According to HSE12, Lu₃Si in Pm3̄m has a theoretical band gap of 0.00 eV.
According to r2SCAN, CdZrO₃ in Pnma has a theoretical band gap of 3.14 eV.
At the r2SCAN level, HfTi₂PdNi₃P₄ in Pm (+2% biaxial strain parallel to (001), zero out-of-plane strain) shows a theoretical band gap of 0.00 eV.
According to r2SCAN, Ru₉Pt in P6̄m2 (+5.4% shear deformation between [11̄00] and [112̄0]) has a theoretical band gap of 0.00 eV.
According to HISS, Pt3Al5 in Cmmm has a theoretical band gap of 0.00 eV.
According to BEEF-vdW, Ga₅N₂PSb₂ in R3m has a theoretical band gap of 0.00 eV.
According to HSE06, YFe₂S₆ in P3̄1m has a theoretical band gap of 0.00 eV.
According to HSE06, RaSrCaFeS₆ in F4̄3m (opposite spins on successive (111) layers) has a theoretical band gap of 0.00 eV.
According to HSE06+D3, C₄H₆O₂ in P2₁/c (at p = 3 GPa) has a theoretical band gap of 6.67 eV.
According to HISS, TaRuFeAl in F-43m has a theoretical band gap of 1.54 eV.
At the WC level, Y2CoMnO6 in R-3 shows a theoretical band gap of 0.00 eV.
According to HISS, SrV₂O₅ in Pmmn has a theoretical band gap of 4.63 eV.
At the TPSSh level, CaGaAlSe₂TeS in P1 shows a theoretical band gap of 2.86 eV.
According to HSE06, Zr₅Se₆Te₄ in P3̄m1 (+1% biaxial strain parallel to (0001), zero out-of-plane strain) has a theoretical band gap of 0.00 eV.
According to B1WC, Lu₂In₂SeS₅ in Cm has a theoretical band gap of 1.59 eV.
At the HSE06@PBE level, Ca₂NCl in R3̄m (+1.5% shear deformation between [11̄00] and [112̄0]) shows a theoretical band gap of 3.63 eV.
According to GAM, Pb₂YFe₃O₈ in P4/mmm (cell parameters taken from Ba₂YFe₃O₈) has a theoretical band gap of 0.00 eV.
According to r2SCAN, CsLuS2 in R-3m has a theoretical band gap of 2.43 eV.
According to HSE06, V4TiC5 in R-3m (+2% biaxial strain in the (0001) plane, other dimensions held) has a theoretical band gap of 0.00 eV.
At the HSE06 level, Ca₂Ni₂O₅ in P4/mmm (remark: doubtful) shows a theoretical band gap of 0.92 eV.
According to HSE06, Pt2Cu7 in Immm has a theoretical band gap of 0.00 eV.
According to evGW0@PBEsol, Cs₂KYBr₆ in Fm3̄m (+3.6% equibiaxial strain in (001)) has a theoretical band gap of 6.71 eV.
At the r2SCAN level, Zn₂HgO₃ in C2/m (remark: doubtful) shows a theoretical band gap of 0.00 eV.
At the DD-r2SCANH level, BeCdZnSe₃ in Imm2 (uniaxial ε_[010] = -3.6%, ε⊥ = 0) shows a theoretical band gap of 2.68 eV.